Simulation summary

Q: What does r2SCAN on r2SCAN+rVV10 geometries give for a C atom (bonded to 2 H and 2 C; one of 2 alike) of gaseous bis(ethylcyclopentadienyl)ruthenium (Ru(EtCp)2) (isolated molecular species)?
A: The C Bader charge (ground state) is 0.12 e and the QTAIM charge of C in the presence of the core hole, including the hole's charge is -1.06 e.